Computed values

When the reaction Mo(CO)6 → Mo(CO)5* + CO at a full inhibitor layer of butanoic acid (bound by nPrCOOH + OH* → C4H7O2* + H2O; 3.4 per nm²), less one molecule per cell, on a-SiO2 with a surface OH coverage of 4.1 per nm² (cell footprint 1.45 nm², gas pressure set to 10 Pa) is calculated with transition-state theory on rev-vdW-DF2//r2SCAN+rVV10 (remark: not checked against measurements; one patch of a glass that a learned potential made; the slab has a lower form; with estimated vibrations), the log10 of the net rate per site in s⁻¹, ignoring competing reactions (150 °C) is -9.3, the log10 of the net rate per site in s⁻¹, ignoring competing reactions (250 °C) is -7.6 and the log10 of the net rate per site in s⁻¹, ignoring competing reactions (350 °C) is -6.4.